Task: estimate the r²SCAN result for the (110) surface plane of NbN in I4₁md (6.1 Å thick film).
Answer: mean distance to the nearest neighbour 2.129 Å, distance between the film's outermost nuclei 4.997 Å and shortest distance between two atoms 2.110 Å

Q: What does HSE06 give for a neutral N vacancy (V_{N}) (site 1 of 2) in La₃Si₂N₃O₄ in I4̄m2 (48-atom host supercell) (remark: doubtful)?
A: The calculated widest gap near the Fermi level is 0.646 eV.

Task: estimate the PBEsol result for ordered Al₀.₂₅In₀.₂₅Ga₀.₅P₀.₂₅Sb₀.₇₅ in Pm.
Answer: formation energy -0.1 eV per atom

Task: estimate the PBEsol result for a slab cut parallel to the (100) plane of WCo₃ (film thickness ca. 8 Å, {0001} surface in the underlying hexagonal setting, Cu substitution at the outermost Co positions).
Answer: calculated band gap 0.0 eV

Task: estimate the r2SCAN+SOC result for a neutral S vacancy (site 4 of 8) in HgZn3S4 in R3m (48-atom cell, from the pure elements) (remark: doubtful: it includes the strain energy of another functional's geometry).
Answer: formation energy 4.3 eV

Task: estimate the r²SCAN result for the (001) surface plane of Y₂Al₃Si₂ in C2/m (19.3 Å thick film).
Answer: density of states within about 0.2 eV of the Fermi level 0.391 states/eV per atom

Task: estimate the mBEEF result for the (010) surface of Ba2CaUO6 in P21/c (12.2 Å film) (remark: doubtful: it includes the strain energy of another functional's geometry).
Answer: surface energy 1.0 J/m²

Task: estimate the r²SCAN result for the (010) surface plane of Sr₅Si₄ in C2/m (4.8 Å thick film).
Answer: mean distance to the nearest neighbour 2.772 Å, distance between the film's outermost nuclei 5.066 Å and shortest distance between two atoms 2.326 Å

Task: estimate the HSE06 result for Hf₂Pt₃Pd in P4mm (remark: doubtful: it includes the strain energy of another functional's geometry).
Answer: formation energy -1.2 eV per atom

Task: estimate the HSEsol result for the (001) surface plane of CoCu₂Al₈ in C2/m (5.0 Å thick film).
Answer: density of states within about 0.2 eV of the Fermi level 0.308 states/eV per atom

Task: estimate the PBEsol result for the (110) surface plane of UTi₂O₆ in C2/m (6.8 Å thick film).
Answer: surface energy 0.8 J/m²

Task: estimate the HSE06 result for a neutral Li interstitial defect (Liᵢ) in Al₄N₂PAs in P3m1 (relative to the pure elements, supercell of 32 atoms) (remark: doubtful: it includes the strain energy of another functional's geometry).
Answer: formation energy 0.8 eV

Q: What does SOGGA11 give for a neutral As vacancy (V_{As}) in ordered HfAs₀.₅P₀.₅ in P6₃/mmc (relative to the pure elements, supercell of 32 atoms)?
A: The formation energy is 3.9 eV.

Q: What does SOGGA give for a neutral O interstitial defect (Oᵢ) in Ti₂CdC in P6₃/mmc (relative to the pure elements, supercell of 32 atoms) (remark: doubtful: it includes the strain energy of another functional's geometry)?
A: The formation energy is -3.5 eV.

Q: What does PET-OMAD-S (machine-learned potential) give for Li replacing Ga (Li_{Ga}) (site 2 of 3) in Ba₂Pt₃PdGa₄ in C222 (1 of 12 replaced)?
A: The substitution energy is 0.3 eV.

Q: What does LDA give for the (112̄0) surface plane of Ba₂SnTe₃ in P3̄m1 (11.9 Å thick film)?
A: The calculated band gap is 0.9 eV.